formula & symmetry & method & V/N [Å³/atom] \\
\hline
hexagonal Ni$_{3}$ZnGa$_{2}$ & #191 & DFT-r2SCAN & 13.9 \\
MgInAlS4 & Imma & DFT-r2SCAN & 20.4 \\